{"compound": "dangling bond on oxygen bridging two aluminum atoms, with hydrogen introduced, near the interface of an amorphous Al2O3 film on a single layer of MoS2", "system": "1.7 angstroms inside the Al2O3 (amorphous) from interface 1", "method": "HSE06+D3(BJ)", "remark": "one site in one model; shallow levels aren't counted; a lower structure may be missing", "thermodynamically stable charge state over the entire 1L-MoS2 band gap [e]": 0.00}